Simulation summary

Formula  Space group  System  Method  Remark  Result
hafnium zirconate  Pc  missing oxygen atom next to gallium on the hafnium site, on the O site with 2 Hf + 1 Zr neighbours at a mean 2.11 Å, net spin 1 μB at charge 0 and 0 μB at charge -1  r²SCAN + one-dimensional multiphonon theory with HSE06 coupling  one charge is never the lowest (negative U); one vibration describes it poorly; such values missed their lab check badly, and real capture can be far faster  σ_n(T = 300 K) for direct multiphonon capture of an electron at a defect of charge 0 4.3e-16 cm²
corundum (aluminium oxide)  -  native aluminum interstitial, net spin 1 μB at charge 0 and 0 μB at charge -1, in a metastable form at charge 0  HISS + one-dimensional multiphonon theory with HSE06 coupling  such values missed their lab check badly, and real capture can be far faster  σ_n(T = 300 K) for direct multiphonon capture of an electron at a defect of charge 0 7.2e-15 cm²
c-elemental silicon  -  native silicon interstitial next to an arsenic substitutional, net spin 0 μB at charge +1 and 1 μB at charge 0  HSE06 + one-dimensional multiphonon theory  it has rearranged away from the named sites; one vibration describes it poorly; such values missed their lab check badly, and real capture can be far faster  hole capture cross section by direct multiphonon emission at room temperature for the defect in charge state 0 7.1e-16 cm²; hole capture cross section by direct multiphonon emission at 150 K for the defect in charge state 0 3.9e-16 cm²; hole capture cross section by direct multiphonon emission at 450 K for the defect in charge state 0 8.7e-16 cm²; hole capture coefficient C_p at room temperature by direct multiphonon capture, initial charge state 0 1.1e-08 cm³/s; thermal activation energy of σ_p near 300 K, hole capture by the defect in charge state 0 0.02 eV
monoclinic indium gallium zinc oxide  P2/m  fluorine interstitial next to silicon on the gallium site, with its cations ordered, net spin 2 μB at charge +2 and 1 μB at charge +1  DD-r²SCAN + one-dimensional multiphonon theory with HSE06 coupling  the same atoms are lower as another defect; the pair isn't bound at some charges; from an extrapolated curve; other routes probably dominate; such values missed their lab check badly, and real capture can be far faster  σ_n(T = 300 K) for direct multiphonon capture of an electron at a defect of charge +2 4.4e-22 cm²
monoclinic hafnium dioxide  P21/c  indium on the hafnium site next to fluorine on the oxygen site, on the O site with 3 Hf neighbours at a mean 2.08 Å, net spin 1 μB at charge -1 and 0 μB at charge -2  DD-r²SCAN + one-dimensional multiphonon theory with HSE06 coupling  one charge is never the lowest (negative U); it has rearranged away from the named sites; one vibration describes it poorly; from an extrapolated curve; such values missed their lab check badly, and real capture can be far faster  σ_n(T = 300 K) for direct multiphonon capture of an electron at a defect of charge -1 1.9e-16 cm²
cubic gallium monoarsenide  -  missing arsenic atom next to oxygen on the arsenic site, net spin 0 μB at charge 0 and 1 μB at charge -1  DD-r²SCAN + one-dimensional multiphonon theory with HSE06 coupling  one charge is never the lowest (negative U); the same atoms are lower as another defect; such values missed their lab check badly, and real capture can be far faster  σ_n(T = 300 K) for direct multiphonon capture of an electron at a defect of charge 0 1e-15 cm²
C  Fd-3m  Be on C's site next to a vacancy of C, net spin 2 μB at charge -2 and 1 μB at charge -3  HISS + one-dimensional multiphonon theory with HSE06 coupling  an unsure charge correction; from an extrapolated curve; the repulsion is overstated; such values missed their lab check badly, and real capture can be far faster  σ_n(T = 300 K) for direct multiphonon capture of an electron at a defect of charge -2 4e-23 cm²
orthorhombic disilicon dinitride oxide  Cmc21  chromium on the silicon site, net spin 3 μB at charge -1 and 4 μB at charge -2  r²SCAN + one-dimensional multiphonon theory with HSE06 coupling  depends on where the coupling is taken; such values missed their lab check badly, and real capture can be far faster  σ_n(T = 300 K) for direct multiphonon capture of an electron at a defect of charge -1 2.3e-18 cm²
alpha-quartz SiO2  P3221  Tc on Si's site, net spin 3 μB at charge 0 and 4 μB at charge -1  r²SCAN + one-dimensional multiphonon theory with HSE06 coupling  other routes probably dominate; depends on where the coupling is taken; such values missed their lab check badly, and real capture can be far faster  σ_n(T = 300 K) for direct multiphonon capture of an electron at a defect of charge 0 5.4e-19 cm²
4H-carborundum  -  hydrogen interstitial next to vanadium on the silicon site, on the quasi-cubic site of Si, net spin 1 μB at charge +1 and 2 μB at charge 0  HISS + one-dimensional multiphonon theory with HSE06 coupling  from an extrapolated curve; such values missed their lab check badly, and real capture can be far faster  hole capture cross section by direct multiphonon emission at room temperature for the defect in charge state 0 1.2e-19 cm²
zinc-blende cadmium(II) telluride  -  fluorine on the tellurium site, net spin 1 μB at charge 0 and 0 μB at charge -1  HSE06 + one-dimensional multiphonon theory  one charge is never the lowest (negative U); it has rearranged away from the named sites; from an extrapolated curve; other routes probably dominate; such values missed their lab check badly, and real capture can be far faster  hole capture cross section by direct multiphonon emission at room temperature for the defect in charge state -1 1.2e-16 cm²; hole capture cross section by direct multiphonon emission at 150 K for the defect in charge state -1 5.1e-18 cm²; hole capture cross section by direct multiphonon emission at 450 K for the defect in charge state -1 5.2e-16 cm²; hole capture coefficient C_p at room temperature by direct multiphonon capture, initial charge state -1 1.5e-09 cm³/s; thermal activation energy of σ_p near 300 K, hole capture by the defect in charge state -1 0.11 eV
hexagonal gallium mononitride  -  cadmium on the gallium site next to calcium on the gallium site, net spin 1 μB at charge +1 and 0 μB at charge 0  HSE06 + one-dimensional multiphonon theory  the spin is unsure; may be a broken-symmetry spin state; such values missed their lab check badly, and real capture can be far faster  hole capture cross section by direct multiphonon emission at room temperature for the defect in charge state 0 5.7e-15 cm²; hole capture cross section by direct multiphonon emission at 150 K for the defect in charge state 0 5.4e-15 cm²; hole capture cross section by direct multiphonon emission at 450 K for the defect in charge state 0 6.4e-15 cm²; hole capture coefficient C_p at room temperature by direct multiphonon capture, initial charge state 0 5.8e-08 cm³/s; thermal activation energy of σ_p near 300 K, hole capture by the defect in charge state 0 0.01 eV
rutile GeO2  P42/mnm  Pt on Ge's site, net spin 1 μB at charge +1 and 0 μB at charge 0  r²SCAN + one-dimensional multiphonon theory with HSE06 coupling  from an extrapolated curve; such values missed their lab check badly, and real capture can be far faster  hole capture cross section by direct multiphonon emission at room temperature for the defect in charge state 0 1.3e-16 cm²
BN  F-43m  B on N's site, net spin 1 μB at charge +1 and 2 μB at charge 0  HSE06 + one-dimensional multiphonon theory  the spin is unsure; from an extrapolated curve; other routes probably dominate; such values missed their lab check badly, and real capture can be far faster  σ_n(T = 300 K) for direct multiphonon capture of an electron at a defect of charge +1 9.1e-24 cm²; σ_n(T = 150 K) for direct multiphonon capture of an electron at a defect of charge +1 1e-23 cm²; σ_n(T = 450 K) for direct multiphonon capture of an electron at a defect of charge +1 2.2e-23 cm²; electron capture coefficient C_n at room temperature by direct multiphonon capture, initial charge state +1 1.7e-16 cm³/s; activation energy of the electron capture cross-section near 300 K, charge state +1 0.03 eV
β-Ga2O3  C2/m  Li on Ga's site next to interstitial H, on the Ga site with 4 O neighbours at a mean 1.84 Å, net spin 1 μB at charge 0 and 0 μB at charge -1  HISS + one-dimensional multiphonon theory with HSE06 coupling  the host also self-traps holes; from an extrapolated curve; near or past the s-wave limit, so it only shows fast capture; such values missed their lab check badly, and real capture can be far faster  hole capture cross section by direct multiphonon emission at room temperature for the defect in charge state -1 2.8e-14 cm²
β-trisilicon tetranitride  P63/m  missing nitrogen atom next to oxygen on the nitrogen site, on the N site with 3 Si neighbours at a mean 1.73 Å and the N site with 3 Si neighbours at a mean 1.74 Å, net spin 0 μB at charge +2 and 1 μB at charge +1, in a metastable form at charge +2  HISS + one-dimensional multiphonon theory with HSE06 coupling  one charge is never the lowest (negative U); the pair isn't bound at some charges; other routes probably dominate; depends on where the coupling is taken; such values missed their lab check badly, and real capture can be far faster  hole capture cross section by direct multiphonon emission at room temperature for the defect in charge state +1 7.4e-22 cm²